First-principles data

orthorhombic TiVO4 [No. 51], (100) surface, 7.6 Å thick film | DFT (r2SCAN) | work function: 5.12 eV
CoPd, film, in (0001) orientation,, ~8 Å thick ({111} of the parent cubic lattice), outermost Pd replaced by Ru | PBEsol+SOC | work function: 5.28 eV
LaIrGe, film, in (001) orientation,, about 10 Å thick, orientation given in the ordered crystal's axes, with scandium in place of the outermost lanthanum | DFT (LDA) | work function: 4.39 eV
Ta5Mo4 [I4/mmm], (110) surface, 6.8 Å film | DFT (r2SCAN) | work function: 4.77 eV
CaNbRh2 [P4/mmm], (110) surface, 8.9 Å film | hybrid DFT (HSE06) | work function: 3.63 eV
trigonal ordered YPt2In0.5Al0.5 [No. 164], (10-10) surface, 7.7 Å thick film | DFT-PBEsol | work function: 3.93 eV
orthorhombic YZr2Ga [No. 63], (110) surface, 4.2 Å thick film | HSE12s | work function: 2.90 eV
trigonal YGa3Al2 [No. 164], (10-10) surface, 7.8 Å thick film | HSE12 | work function: 4.32 eV